We ran PBEsol on Pb substituting for Bi (7-fold site) in La3HfBi5 (P63/mcm) (10% Pb) and found that its density of states within about 0.4 eV of the Fermi level is 0.407 states/eV per atom.
When the TiCo₂NiSi₂ (010) surface (P2₁/m, no. 11) (3.6 Å thin film) is calculated with HSE06 (remark: doubtful: it includes the strain energy of another functional's geometry), the surface energy is 2.4 J/m².
When Zn replacing Ga (Zn_Ga) in Zr₅Co₂Ga (I4/mcm, no. 140) (substitution level 1/4) is calculated with vdW-DF-C09, the density of states within about 0.4 eV of the Fermi level is 1.186 states/eV per atom.
We ran r2SCAN+SOC on La₈GeSe₄S₃ (R-3m, no. 166) and found that its density of states within about 0.4 eV of the Fermi level is 0.481 states/eV per atom.
We ran vdW-DF-cx on the BaIrSbO₆ (11-20) surface (P312, no. 149) (10.6 Å thin film) (remark: doubtful: it includes the strain energy of another functional's geometry) and found that its surface energy is 1.0 J/m².
We ran EAM (force field) on Co₄Pd₃Pt₃Ni₂ (P1, no. 1) and found that its shear modulus (Hill average) is 62.43 GPa, its Young's modulus (Hill average) is 170.5 GPa, its highest zone-centre vibration of the computed cell is 265.7 cm⁻¹, its energy of mixing from Co2Pd3Ni and Co2Pt3Ni in the Cm structure is 8.765 meV/atom, its Poisson's ratio (Hill average) is 0.366 and its longitudinal speed of sound in a polycrystal is 4.682 km/s.
When the ZnInGa (001) surface (C2/m, no. 12) (17.9 Å thin film) is calculated with PET-OMAD-S (machine-learned potential), the surface energy is 0.8 J/m².
We ran HSE06 on the (001) surface of LaPdSn (Pnma) (7.9 Å film) and found that its calculated band gap is 0.0 eV.
When the AuCu (001) surface (I4₁/amd, no. 141) (12.0 Å thin film) is calculated with r2SCAN+D3(BJ)-ATM, the calculated band gap is 0.0 eV.
When the Sb₃Te₂Se₂ (001) surface (C2/m, no. 12) (14.3 Å thin film) is calculated with PBEsol, the surface energy is 0.2 J/m².
We ran HSE06 on Pd replacing Co (Pd_Co) (site 4 of 4) in ordered CoGe₀.₆₂₅Si₀.₃₇₅ (R3, no. 146) (substitution level 1/16) and found that its density of states within about 0.4 eV of the Fermi level is 0.173 states/eV per atom.
We ran HSE06+BSE on an atomically thin sheet of SbTeBr (P3m1, no. 156) (2-layer) and found that its binding energy of the lowest direct exciton is 0.276 eV and its energy of the lowest bright exciton is 1.033 eV.
We ran r2SCAN+D3(BJ)+SOC on ordered Si₁.₅Ge₀.₅C (P-4m2, no. 115) and found that its density of states within about 0.4 eV of the Fermi level is 0.149 states/eV per atom.
We ran PBEsol on a (11-20)-oriented film of Hf₂ZnN (ca. 10 Å thick, in the ordered crystal's own setting, outermost Zn sites occupied by Mn) and found that its mean distance to the nearest neighbour is 2.281 Å, its height between the outermost atoms is 7.935 Å and its distance from a replaced site to the nearest atom of the rest of the film is 2.586 Å.
We ran PBEsol on the K₂NaIrH₆ (110) surface (Fm-3m, no. 225) (8.5 Å thin film) and found that its calculated smallest direct gap is 1.915 eV.
We ran PBEsol on Li substituting for Zn in a sheet of ZnIn2Se4 (1 in 4) (remark: doubtful) and found that its work function is 6.6 eV.
When a neutral Pt vacancy (V_Pt) (next to 3 S and 3 Se) in SnPt₃S₄Se₄ (Cm, no. 8) (36-site supercell) is calculated with rVV10 (remark: doubtful: the cell, or its vacuum, may be too small for this result), the mean outward shift of the defect site's first shell of neighbours is 0.018 Å and the largest shift of a host atom is 0.658 Å.
When Nb₈Mn₃Fe₅ (Pm-3m, no. 221) is calculated with HSE06, the net magnetic moment is 0.6 μB per atom.
We ran r2SCAN+rVV10 on Cd₃Zn₂Se₂Te₃ (Imm2, no. 44) and found that its formation energy is -0.6 eV per atom.
When BaPbCl₄ (P4/mmm, no. 123) is calculated with CAM-B3LYP, the calculated widest gap near the Fermi level is 6.977 eV and the calculated gap between filled and empty levels is 6.977 eV.
When the CdZn₃Se₃Te (11-20) surface (P3m1, no. 156) (6.2 Å thin film) is calculated with PBEsol, the surface energy is 0.3 J/m².
We ran HSE06 on the (100) surface of InAlO3 (Pnma) (7.9 Å film) and found that its surface energy is 1.5 J/m².
When Te replacing S (Te_S) in Cu₃AlS₄ (I-42m, no. 121) (substitution level 1/16) is calculated with HSE06, the density of states within about 0.4 eV of the Fermi level is 0.491 states/eV per atom.
When the NpPd₂Ge₂ (100) surface (I4/mmm, no. 139) (8.2 Å thin film) is calculated with PET-OMat-S (machine-learned potential), the surface energy is 1.2 J/m².
We ran r2SCAN on a neutral Se vacancy (V_Se) (site 1 of 2) in Ba₃SSe₂ (C2/c, no. 15) (36-site supercell) and found that its mean outward shift of the defect site's first shell of neighbours is 0.081 Å and its largest shift of a host atom is 0.105 Å.
We ran GAM on the MgYPd (10-10) surface (P-62m, no. 189) (19.2 Å thin film) and found that its density of states within about 0.2 eV of the Fermi level is 0.867 states/eV per atom.
When the Ca₄O₃F₂ (001) surface (C2/m, no. 12) (14.3 Å thin film) is calculated with HSE03 (remark: doubtful: it includes the strain energy of another functional's geometry), the surface energy is 0.4 J/m².
When the α-cristobalite beryllium difluoride (001) surface (5.0 Å thin film) is calculated with TPSS, the electron affinity is 1.9 eV.
When CaYAgTe₃ (Cmcm, no. 63) is calculated with r2SCANh, the calculated band gap is 1.5 eV.
We ran r2SCAN on Cd replacing Ag (Cd_Ag) (12-fold site) in Ag₃Cu₄ (I4/mmm, no. 139) (substitution level 1/15) and found that its substitution energy is -0.2 eV.
We ran HSE06 on ScIn₂Ga₂N₅ (Cm, no. 8) and found that its volume is 13 Å³ per atom.
When neutral antisite Pd on the Cu sublattice (Pd_Cu) in Sr₂PdCuAs₂ (P-6m2, no. 187) (24-atom host supercell, chemical potentials taken from the elemental phases) is calculated with PET-MAD-S 1.6 (machine-learned potential), the formation energy is -0.3 eV.